{"compound": "Pt₂VO₆", "space_group": "C2/m", "system": "temperature: 300", "method": "Boltzmann equation in the hybrid HSE06", "remark": "without scattering by spins", "mean lattice thermal conductivity at 300 K by the Boltzmann equation in HSE06 [W/(m K)]": 38.06}
{"compound": "pyrochlore Y₂Ti₂O₇", "system": "(1 0 0) face", "method": "r2SCAN meta-GGA", "surface energy [J/m²]": 1.76}